Calculated properties

compound; case; functional; remark; result
α-cristobalite SiO2(101) with 4.9 single silanols per nm²; "reaction O-SnCl3* + H2O → O-SnCl2(OH)* + HCl (co-reactant's ligand exchange; following O-H* + SnCl4 → O-SnCl3* + HCl; the grafted Sn is bonded to one O of the surface), 1.63 nm² cell"; transition-state theory on HSE06-D3(BJ)//r2SCAN+rVV10; "r2SCAN+rVV10 missed its lab check on barriers; the products lie above the transition state"; "log10 of the barrier-crossing rate in s⁻¹ per vacant site from the gas phase at 200 °C and 1 Torr 2.2; log10 of the barrier-crossing rate in s⁻¹ per vacant site from the gas phase at 300 °C and 1 Torr 2.1; log10 of the barrier-crossing rate in s⁻¹ per vacant site from the gas phase at 400 °C and 1 Torr 2.0; log10 k for the surface reaction of the adsorbed reactant (k in s⁻¹, 100 °C) 0.4; log10 k for the surface reaction of the adsorbed reactant (k in s⁻¹, 200 °C) 2.9; log10 k for the surface reaction of the adsorbed reactant (k in s⁻¹, 300 °C) 4.6"
otherwise H-covered Si(001) with a (2×1) reconstruction; reaction SiH2I2(g) → SiH2I* + I* (dissociative adsorption) at neighbouring atoms of two dimers in one row (bare Si and bare Si), 2.36 nm² simulation cell; transition-state theory on rev-vdW-DF2//r2SCAN+rVV10; "r2SCAN+rVV10 missed its lab check on barriers; a barrierless path may exist"; "log10 r (r in s⁻¹ per free site), from the gas phase at 1 Torr and 600 °C 4.2; log10 r (r in s⁻¹ per free site), from the gas phase at 1 Torr and 800 °C 3.6; log10 r (r in s⁻¹ per free site), from the gas phase at 1 Torr and 1000 °C 3.2"
Ge(100)-(2×1) surface with one OH and one H per dimer (all OH on the same side of the dimer row); etch step (*Ge)2(*GeH)Ge(OH) + H2O(g) → (*Ge)(*GeH)Ge(OH)2 + *GeH (H2O breaking the Ge-Ge back bond), at the Ge that loses its 2.45 Å bond, starting from O at 1.80 Å and Ge at 2.44, 2.45, 2.52 Å, 1.28 nm² surface cell; transition-state theory on RPBE//r2SCAN+rVV10; r2SCAN+rVV10 missed its lab check on barriers; "log₁₀ of the barrier-crossing rate (s⁻¹ per free site) from the gas phase at 25 °C and 1 Torr -21.3; log₁₀ of the barrier-crossing rate (s⁻¹ per free site) from the gas phase at 250 °C and 1 Torr -11.3; log₁₀ of the barrier-crossing rate (s⁻¹ per free site) from the gas phase at 600 °C and 1 Torr -5.7; log₁₀ of the surface reaction rate constant k (s⁻¹) from the adsorbed state at 25 °C -14.8; log₁₀ of the surface reaction rate constant k (s⁻¹) from the adsorbed state at 250 °C -3.3"
β-phase Si₃N₄(0001) with surface group densities of 6.0 nm⁻² (NH₂) and 6.0 nm⁻² (NH); "reaction N-SiH2(NEt2)* + NH2 → N-SiH2(NH2)* + NEt2 (ligand's substitution by a radical; following N-H* + SiH2(NEt2)2 → N-SiH2(NEt2)* + HNEt2; the grafted Si is bonded to one NH of the surface), 1.50 nm² simulation cell"; transition-state theory on HSE06-D3(BJ)//r2SCAN+rVV10 with a CCSD(T) cluster correction; not checked against measurements; "log10 r (r in s⁻¹ per free site), from the gas phase at 1 Torr and 100 °C -0.7; log10 r (r in s⁻¹ per free site), from the gas phase at 1 Torr and 200 °C -0.2; log10 r (r in s⁻¹ per free site), from the gas phase at 1 Torr and 300 °C 0.2; log10 r (r in s⁻¹ per free site), from the gas phase at 1 Torr and 400 °C 0.5; decadic logarithm of the kinetic constant in 1/s from the starting configuration of the reaction path at 100 °C 5.9; decadic logarithm of the kinetic constant in 1/s from the starting configuration of the reaction path at 200 °C 7.0"